First-principles data

crystal	system	theory	remark	⁶⁹Ga A-tensor eigenvalue of least magnitude [MHz]	middle principal value of A(⁶⁹Ga) by magnitude [MHz]	⁶⁹Ga principal hyperfine coupling constant (largest in magnitude) [MHz]
α-gallium mononitride	Li incorporated on the Ga sublattice, charge -1, spin 1/2, about C3v symmetry, nucleus: Ga with 4 N at 1.94 to 1.95 Å, 4.37 Å from the atom with the most spin, mean of 6 alike	HSE06	the isotropic part lacks core polarization	-5.19	-7.42	-7.74